First-principles data

Compound, Symmetry, Method, Result
V2As, "Cmce, no. 64", DFT-r2SCAN, mean Bader charge (V) 0.76 e; mean Bader charge (As) -1.52 e
LaPdPt2, P4/mmm, DFT-r2SCAN, states at the Fermi level 0.31 per eV per atom
Ba2Rh2Zn3, "C2/m, no. 12", DFT-r2SCAN, reflectance (450 nm) 51 %; reflectance (550 nm) 54 %; reflectance (633 nm) 54 %; reflectance (650 nm) 54 %
MoCrFe, Imma, DFT-r2SCAN, resistivity times mean free path along worst axis 15.5 ×10⁻¹⁶ Ω m²
Gd4Mo4O11, "Pbam, no. 55", r2SCAN+U, elastic constant (C11) 246 GPa; elastic constant (C12) 80.7 GPa; elastic constant (C13) 79.1 GPa; elastic constant (C22) 234 GPa; elastic constant (C23) 78.9 GPa; elastic constant (C33) 234 GPa
La3Pt4In4, "Immm, no. 71", DFT-r2SCAN, interband ε2 (0.5 eV) 83; interband ε2 (0.75 eV) 46; interband ε2 (1 eV) 31; interband ε2 (1.25 eV) 28; interband ε2 (1.5 eV) 22; interband ε2 (2 eV) 14
C9H10N4O3, "P-1, no. 2", r2SCAN+rVV10 shifted to the HSE06 gap, onset of direct absorption at 1 per μm 3.98 eV; calculated onset above band gap 0.08 eV; onset of direct absorption at 10 per μm 4.03 eV; direct absorption at 589 nm 0.00 per μm; efficiency of an ideal solar cell 0.5 μm thick by direct absorption 0.0 %
RbTlCaF4, "I4mm, no. 107", DFT-r2SCAN, energy above hull 42 meV/atom; cohesive energy 4.36 eV/atom; density 4.97 g/cm³; formation energy with spin-orbit coupling -3.127 eV/atom
K2UBr2Cl4, "C2/m, no. 12", DFT-HSE06, calculated band gap 3.16 eV
Na4ScNp3S8, R-3m, DFT-r2SCAN, magnetisation 0.38 T
Cd3Te2S, "P3m1, no. 156", GW (G0W0 from r2SCAN), calculated band gap 1.23 eV
FrCr(CO3)2, R-3, r2SCAN+U, hole mass (in the ab plane) 4.5 m_e; hole mass (along c) 24 m_e
CrCo7, "P-6m2, no. 187", DFT-r2SCAN, shear modulus 102 GPa; Young's modulus 261 GPa; Poisson ratio 0.28; density 8.88 g/cm³; hydrostatic bulk modulus 199 GPa; universal anisotropy index 0.17
Ti2NiAs, "P2_1/m, no. 11", DFT-r2SCAN, plasma frequency 2.77 eV; rms Fermi velocity 2.56 ×10⁵ m/s; resistivity times mean free path 17.9 ×10⁻¹⁶ Ω m²; lowest plasma frequency 2.03 eV; highest plasma frequency 3.69 eV; resistivity times mean free path along best axis 10.8 ×10⁻¹⁶ Ω m²
K2Zr7Cl18, "P-1, no. 2", r2SCAN+rVV10, calculated least direct gap 0.71 eV
La5YAs6, C2/m, r2SCAN+rVV10, elastic constant (C44) 59.6 GPa; elastic constant (C55) 59.3 GPa; elastic constant (C66) 46.4 GPa; elastic constant (C15) -18.3 GPa; elastic constant (C25) 18.2 GPa; elastic constant (C35) 0.0 GPa
La4Y3ScSe8, R-3m, r2SCAN+rVV10, elastic constant (C11) 128 GPa; elastic constant (C12) 40.3 GPa; elastic constant (C13) 72.1 GPa; elastic constant (C33) 103 GPa; elastic constant (C44) 65.9 GPa; elastic constant (C14) -31.6 GPa
Ti5Si3, "I4/mcm, no. 140", DFT-r2SCAN, states at the Fermi level 0.68 per eV per atom
AuSc6Se3S2, "C2/m, no. 12", DFT-r2SCAN, reflectance (450 nm) 36 %; reflectance (550 nm) 47 %; reflectance (633 nm) 55 %; reflectance (650 nm) 57 %
Cs2ReBr5F, "I4mm, no. 107", r2SCAN+rVV10, nearest neighbours (Re–F) 1.95 Å; nearest neighbours (Re–Br) 2.52 Å; nearest neighbours (Cs–Br) 3.72 Å
YNbGe, "P4/nmm, no. 129", DFT-r2SCAN, nearest neighbours (Nb–Ge) 2.77 Å; nearest neighbours (Y–Ge) 2.97 Å
C14H10F6N6, "C2/c, no. 15", r2SCAN+rVV10 shifted to the HSE06 gap, onset of direct absorption at 1 per μm 4.24 eV; calculated onset above band gap 0.04 eV; onset of direct absorption at 10 per μm 4.36 eV; direct absorption at 589 nm 0.00 per μm; efficiency of an ideal solar cell 0.5 μm thick by direct absorption 0.0 %
K3Tl3MgBr8, "R-3m, no. 166", r2SCAN+rVV10, mean Bader charge (K) 0.84 e; mean Bader charge (Tl) 0.68 e; mean Bader charge (Mg) 1.72 e; mean Bader charge (Br) -0.78 e
PdCuIn4, "I422, no. 97", DFT-r2SCAN, mean Bader charge (Pd) -0.78 e; mean Bader charge (Cu) -0.26 e; mean Bader charge (In) 0.26 e